Computed values

- rutile (titanium dioxide), H_i–Ga_Ti center, charge -1, spin 1/2, about C1 symmetry, nucleus: Ti with 6 O at 1.86 to 2.05 Å, 2.88 Å from the atom with the most spin: r2SCAN on HSE06 geometries spin-up minus spin-down electron count in the atom's Voronoi cell 0.102 electrons